Crystal, Space group, System, Functional, Remark, Result
"Ge(100)-(2×1), with one OH and one H on each dimer, and every OH on the same side of the row", -, "band of the Ge-O stretch of O bonded to Ge and Mo (mixed with the skeletal bend at Mo bonded to Cl and three O; one mode per cell) at the reacting site after the step O-H* + MoO2Cl2 → O-MoO2Cl* + HCl, 1.3 nm² cell", r2SCAN+rVV10, the product may have lower forms, harmonic frequency 461 cm^-1; harmonic frequency with H replaced by D 461 cm^-1
beta-silicon nitride, #176, "complex of Mg incorporated on the Si sublattice and C incorporated on the Si sublattice (Mg_{Si}–C_{Si}), charge -2, C1 symmetry, local vibrational mode: the 2nd highest of 3 found about its light atoms", RPBE at r2SCAN's lattice, further local modes may be missing, harmonic vibrational frequency 1187 cm^-1